Computed values

[r²SCAN] amorphous InGaZnO₄ with a low mass density of 5.53 g cm⁻³, O atom (bonded to 2 In and 1 Ga; 2.78 Å from the defect) at an O vacancy (charge +2; the missing O was bonded to 2 In and 2 Ga; nearest metals In at 2.3 Å, Ga at 2.5 Å, In at 2.6 Å, Ga at 3.0 Å and Ga at 3.3 Å) (remark: such values missed their lab check; a learned potential made the glass): nuclear quadrupole coupling constant C_Q of ¹⁷O = 5.62 MHz, EFG asymmetry parameter η = 0.77